Crystal & Space group & Case & Method & Volume [Å³/atom] \\
\hline
Rb4I3BrF4 & Amm2 & +0.5% uniaxial strain along [001] & r²SCAN & 29.7 \\
ordered Ge0.5Si0.5C & P-6m2 & +1.5% axial strain in the [1-100] direction & r²SCAN+D3(BJ) & 15.1 \\
Co3SnGe2 & P6/mmm & - & GGA-PBEsol & 14.2 \\
Al2Co3Hf & P4/mmm & - & SevenNet-0 (machine-learned potential) & 13.0 \\
InNi2Ta & Fm-3m & - & HSE12s & 14.2 \\
TiGeO4 & I-4m2 & - & r²SCAN & 11.0 \\
Co6Ti4ScLu & I4/mmm & - & PET-OMat-S (machine-learned potential) & 14.2 \\
TiAg2F6 & P-31m & - & r²SCAN & 14.4 \\